DFT results

compound  case  functional  remark  energy barrier for migration along [-101] of the pair formed by Ge on a Cu site and a Cu vacancy [eV]  energy barrier for migration along [1-21] of the pair formed by Ge on a Cu site and a Cu vacancy [eV]
Ge diffusion along the Cu(111)/N-terminated TiN(111) coincidence interface  4:3 surface unit cells, twist angle 30°, in-plane strain in TiN of -2.4% and -2.4%  r2SCAN  this method missed its lab check; an idealized interface  1.15  1.15